Simulation summary

crystal  system  functional  remark  quadrupole coupling C_Q of ¹⁷O [MHz]  field-gradient asymmetry η
a-InGaZnO4 at a low density of 5.24 g/cm³  O atom (bonded to 1 In, 1 Ga and 1 Zn; 2.84 Å from the defect) at interstitial H (charge -1; as a hydroxyl; nearest metals Zn at 2.5 Å, In at 2.5 Å, In at 2.6 Å, Zn at 2.6 Å and In at 3.6 Å)  DFT-r2SCAN  such values missed their lab check; a learned potential made the glass; metals trap two of the electrons, and in HSE06 such forms are almost never as stable as charge +1; includes a lasting rearrangement of the glass  4.73  0.10